Simulation summary

- La3Pd4 (R-3, no. 148): r²SCAN mean atoms-in-molecules (AIM) charge on La 1.46 e, mean atoms-in-molecules (AIM) charge on Pd -1.09 e
- Mg2RhIr (Cm, no. 8): r²SCAN mean atoms-in-molecules (AIM) charge on Mg 1.58 e, mean atoms-in-molecules (AIM) charge on Rh -1.37 e, mean atoms-in-molecules (AIM) charge on Ir -1.79 e
- Hf3Ni5 (Cmcm, no. 63): r²SCAN mean atoms-in-molecules (AIM) charge on Hf 1.59 e, mean atoms-in-molecules (AIM) charge on Ni -0.95 e
- NiCoVS4 (Imma, no. 74): r²SCAN mean atoms-in-molecules (AIM) charge on Ni 0.58 e, mean atoms-in-molecules (AIM) charge on Co 0.79 e, mean atoms-in-molecules (AIM) charge on V 1.52 e, mean atoms-in-molecules (AIM) charge on S -0.72 e
- Ho3Ir2Ge3 (Cmcm, no. 63): r²SCAN mean atoms-in-molecules (AIM) charge on Ho 1.61 e, mean atoms-in-molecules (AIM) charge on Ir -1.55 e, mean atoms-in-molecules (AIM) charge on Ge -0.58 e
- Y3Mg3PdCuAu (P-6, no. 174): r²SCAN mean atoms-in-molecules (AIM) charge on Y 1.58 e, mean atoms-in-molecules (AIM) charge on Mg 1.29 e, mean atoms-in-molecules (AIM) charge on Pd -2.79 e, mean atoms-in-molecules (AIM) charge on Cu -3.05 e, mean atoms-in-molecules (AIM) charge on Au -2.77 e
- GaMo4Te4S4 (F-43m): r²SCAN mean atoms-in-molecules (AIM) charge on Ga 0.64 e, mean atoms-in-molecules (AIM) charge on Mo 1.07 e, mean atoms-in-molecules (AIM) charge on Te -0.49 e, mean atoms-in-molecules (AIM) charge on S -0.74 e
- Ta6VFe5 (Cmmm, no. 65): r²SCAN mean atoms-in-molecules (AIM) charge on Ta 0.65 e, mean atoms-in-molecules (AIM) charge on V 0.24 e, mean atoms-in-molecules (AIM) charge on Fe -0.83 e
- C6H14Cl2Na2O9S2 (C2/c, no. 15): r²SCAN+rVV10 mean atoms-in-molecules (AIM) charge on Na 0.90 e, mean atoms-in-molecules (AIM) charge on H 0.23 e, mean atoms-in-molecules (AIM) charge on C 0.18 e, mean atoms-in-molecules (AIM) charge on O -1.35 e, mean atoms-in-molecules (AIM) charge on S 3.37 e, mean atoms-in-molecules (AIM) charge on Cl -0.32 e
- SrCa2SnO (P4/mmm, no. 123): r²SCAN mean atoms-in-molecules (AIM) charge on Sr 1.33 e, mean atoms-in-molecules (AIM) charge on Ca 1.37 e, mean atoms-in-molecules (AIM) charge on Sn -2.51 e, mean atoms-in-molecules (AIM) charge on O -1.57 e
- Cs2TaBr4F2 (C2/m, no. 12): r²SCAN+rVV10 mean atoms-in-molecules (AIM) charge on Cs 0.87 e, mean atoms-in-molecules (AIM) charge on Ta 2.35 e, mean atoms-in-molecules (AIM) charge on Br -0.66 e, mean atoms-in-molecules (AIM) charge on F -0.73 e
- VWCr2 (P4/mmm, no. 123): r²SCAN mean atoms-in-molecules (AIM) charge on V 0.68 e, mean atoms-in-molecules (AIM) charge on W -0.63 e, mean atoms-in-molecules (AIM) charge on Cr -0.03 e
- La2CuMnO6 (C2/m, no. 12): r²SCAN+U mean atoms-in-molecules (AIM) charge on La 2.16 e, mean atoms-in-molecules (AIM) charge on Cu 1.26 e, mean atoms-in-molecules (AIM) charge on Mn 1.97 e, mean atoms-in-molecules (AIM) charge on O -1.26 e
- BiCuIrO6 (Pc): r²SCAN+U mean atoms-in-molecules (AIM) charge on Bi 2.48 e, mean atoms-in-molecules (AIM) charge on Cu 1.34 e, mean atoms-in-molecules (AIM) charge on Ir 2.17 e, mean atoms-in-molecules (AIM) charge on O -1.00 e
- Sr2AlHO3 (I4mm, no. 107): r²SCAN mean atoms-in-molecules (AIM) charge on Sr 1.55 e, mean atoms-in-molecules (AIM) charge on Al 2.56 e, mean atoms-in-molecules (AIM) charge on O -1.63 e, mean atoms-in-molecules (AIM) charge on H -0.75 e
- W6AlGe (Pm-3): r²SCAN mean atoms-in-molecules (AIM) charge on W -0.21 e, mean atoms-in-molecules (AIM) charge on Al 1.81 e, mean atoms-in-molecules (AIM) charge on Ge -0.55 e
- MoFeSi (Pnma, no. 62): r²SCAN mean atoms-in-molecules (AIM) charge on Mo 0.45 e, mean atoms-in-molecules (AIM) charge on Fe 0.05 e, mean atoms-in-molecules (AIM) charge on Si -0.51 e
- Li4Gd3Si4 (Immm, no. 71): r²SCAN mean atoms-in-molecules (AIM) charge on Li 0.83 e, mean atoms-in-molecules (AIM) charge on Gd 1.46 e, mean atoms-in-molecules (AIM) charge on Si -1.93 e
- LaIrGe2 (Cmcm, no. 63): r²SCAN mean atoms-in-molecules (AIM) charge on La 1.59 e, mean atoms-in-molecules (AIM) charge on Ir -1.27 e, mean atoms-in-molecules (AIM) charge on Ge -0.16 e
- UFeAs2 (P4/nmm, no. 129): r²SCAN mean atoms-in-molecules (AIM) charge on U 1.55 e, mean atoms-in-molecules (AIM) charge on Fe 0.31 e, mean atoms-in-molecules (AIM) charge on As -0.93 e
- CaY2MgO (P4/mmm): r²SCAN mean atoms-in-molecules (AIM) charge on Ca 1.21 e, mean atoms-in-molecules (AIM) charge on Y 0.83 e, mean atoms-in-molecules (AIM) charge on Mg -1.28 e, mean atoms-in-molecules (AIM) charge on O -1.59 e
- Mn3Sn2Se2 (R-3m, no. 166): r²SCAN mean atoms-in-molecules (AIM) charge on Mn 0.64 e, mean atoms-in-molecules (AIM) charge on Sn -0.07 e, mean atoms-in-molecules (AIM) charge on Se -0.89 e
- La3AuO (Cmcm, no. 63): r²SCAN+rVV10 mean atoms-in-molecules (AIM) charge on La 1.13 e, mean atoms-in-molecules (AIM) charge on Au -1.93 e, mean atoms-in-molecules (AIM) charge on O -1.45 e
- Hf3ZrNi2 (Cmcm): r²SCAN mean atoms-in-molecules (AIM) charge on Hf 0.76 e, mean atoms-in-molecules (AIM) charge on Zr 0.78 e, mean atoms-in-molecules (AIM) charge on Ni -1.53 e